Simulation summary

1. YGa2 (P6/mmm, hexagonal): BEEF-vdW density of states N(E) averaged over approximately E_F ± 0.4 eV 0.452 states/eV per atom
2. Bi8PdRh3 (C2/m, monoclinic): r2SCAN+D3(BJ)-ATM (remark: doubtful) density of states N(E) averaged over approximately E_F ± 0.4 eV 0.405 states/eV per atom
3. ScCuSi (Cmcm, orthorhombic): PBEsol density of states N(E) averaged over approximately E_F ± 0.4 eV 0.492 states/eV per atom, maximum phonon frequency at Γ (simulation cell) 375.4 1/cm
4. Zr2Pt2Se7Te (P3m1), +1.5% uniaxial strain along [1-100]: r2SCAN+D3(BJ) density of states N(E) averaged over approximately E_F ± 0.4 eV 0.208 states/eV per atom, strain energy 1.883 meV per atom, uniaxial stress (tension positive) 1.677 GPa
5. rutile ruthenium dioxide: r2SCAN+D3(BJ) density of states N(E) averaged over approximately E_F ± 0.4 eV 0.595 states/eV per atom
6. VIrRhZn (Imm2, orthorhombic): HSE06 density of states N(E) averaged over approximately E_F ± 0.4 eV 0.322 states/eV per atom
7. Cr4In (P-1, triclinic): PBEsol (remark: doubtful: it relaxed to a cell whose proportions differ from the given one's by over 8%) density of states N(E) averaged over approximately E_F ± 0.4 eV 0.818 states/eV per atom, maximum phonon frequency at Γ (simulation cell) 310.9 1/cm
8. Ca4Au4BiSb3 (P-43m, cubic): HSE06 density of states N(E) averaged over approximately E_F ± 0.4 eV 0.042 states/eV per atom
9. antiperovskite La3AlC: LDA density of states N(E) averaged over approximately E_F ± 0.4 eV 0.802 states/eV per atom
10. HfPt6Si4 (P-6m2): r2SCAN+SOC density of states N(E) averaged over approximately E_F ± 0.4 eV 0.274 states/eV per atom
11. Zn2Pb2BiAsSb2 (P1, triclinic): SG4 density of states N(E) averaged over approximately E_F ± 0.4 eV 0.224 states/eV per atom, energy relative to the composition-weighted average of ZnPbAsSb and ZnPbBiSb in their Cc forms 2.265 meV per atom
12. SrCaN4 (C2): r2SCAN density of states N(E) averaged over approximately E_F ± 0.4 eV 0.451 states/eV per atom